| crystal | case | functional | remark | binding energy of the W 4f7/2 photoemission line (zero at the Fermi level, calibrated using one measured line) [eV] | ΔBE(W 4f7/2) vs. the substrate peak [eV] |
|---|---|---|---|---|---|
| O-covered W(110) (0.50 ML, threefold sites, 2×1) | surface W atom (bonded to 2 O and 10 W, and to O and Ru of the adsorbate; 1.0 Å below the adsorbate-free surface's top heavy atom; W-O 2.07 to 2.08 Å, W-W 2.66 to 3.57 Å, W-adsorbate O 2.15 Å, W-adsorbate Ru 2.54 Å) beside reacted RuO4 (split into O2Ru (on W) and 2 × O (on W)), adsorbed at an areal density of 0.88/nm² | PBEsol ΔSCF on r2SCAN+rVV10 geometries | its lab check passed, but had no case like this; other products may be lower | 31.74 | 0.35 |